DFT results

## orthorhombic FeRuPtAu5 in Pmm2
DFT-r2SCAN results
formation enthalpy: 0.15 eV atom⁻¹